Calculated properties

At the DFT-PBEsol level, Ge4TaZr5 in P4/m shows a N(E) within ~0.4 eV of EF of 0.624 states/eV per atom.
At the rVV10 level, nickel on the platinum site in BPt2 in P6_3/mmc (substituted fraction x = 1/16) shows a N(E) within ~0.4 eV of EF of 0.536 states/eV per atom.
According to DFT-PBEsol, Sn4Ti7 in R-3m has a N(E) within ~0.4 eV of EF of 1.025 states/eV per atom, a shear modulus (VRH average) of 36.82 GPa, a Young's modulus (Voigt–Reuss–Hill average) of 99.89 GPa, a second-order elastic constant C11 of 181.2 GPa, a second-order elastic constant C12 of 86.09 GPa and a second-order elastic constant C13 of 64.83 GPa.
At the HSEsol level, arsenic on the germanium site in GeS2SiY4 in I-4m2 (substituted fraction x = 1/4) shows a N(E) within ~0.4 eV of EF of 0.124 states/eV per atom.
At the HSE03 level, a neutral vacant tantalum site (next to 2 Mo, 2 Ta and 4 W) in Mo2Ta5W5 in C2/m (36 atoms/cell) shows a N(E) within ~0.4 eV of EF of 0.548 states/eV per atom.
At the DFT-PBEsol level, AuTa2 in P4/nmm shows a N(E) within ~0.4 eV of EF of 0.702 states/eV per atom.
According to DFT-r2SCAN, F substituting for O in IrO2 in Pa-3 (6.25% F) has a N(E) within ~0.4 eV of EF of 0.600 states/eV per atom.
At the optB86b-vdW level, phosphorus on the arsenic site (site 4 of 4) in Al2As4In5N3 in R3m (25% P-doped) shows a N(E) within ~0.4 eV of EF of 0.068 states/eV per atom.
According to HISS, TiAl3N4 in I4/mmm has a N(E) within ~0.4 eV of EF of 0.221 states/eV per atom.
At the DFT-PBEsol level, hafnium on the yttrium site in PdYZn4 in F-43m (substituted fraction x = 1/4) (remark: doubtful: the cells may differ in a second way, such as a distortion that only some of them made, so their differences needn't come from the stated change) shows a N(E) within ~0.4 eV of EF of 0.581 states/eV per atom.
According to DFT-HSE06, In7Pd8Ta in I4mm (near pair) has a N(E) within ~0.4 eV of EF of 0.342 states/eV per atom.
According to MS0, platinum on the tin site in hexagonal SnTi3 (16.7% Pt-doped) (remark: doubtful: the average over energy may be far from the value at the Fermi level itself, and can even change the other way) has a N(E) within ~0.4 eV of EF of 1.100 states/eV per atom.
According to DFT-HSE06, HfV in Pm-3m has a N(E) within ~0.4 eV of EF of 0.393 states/eV per atom, a spin polarization near EF of -81.46 % and a largest atomic spin magnetic moment of 2.339 Bohr magnetons.
According to optB88-vdW, a neutral Nb vacancy (site 3 of 5) in Nb14WZn in P4/mmm (32-atom cell) has a N(E) within ~0.4 eV of EF of 1.052 states/eV per atom.
At the DFT-r2SCAN level, CaMg5Cu2 in Immm shows a N(E) within ~0.4 eV of EF of 0.448 states/eV per atom, a shear modulus (VRH average) of 20.49 GPa, a Young's modulus (Voigt–Reuss–Hill average) of 53.16 GPa, a VRH Poisson's ratio of 0.297, a polycrystalline P-wave velocity of 5.056 km/s and an isotropic aggregate VS of 2.715 km/s.
At the DFT-HSE06 level, Au5PtSb6Sn6 in P1 (distant dopant pair) (remark: doubtful) shows a N(E) within ~0.4 eV of EF of 0.424 states/eV per atom.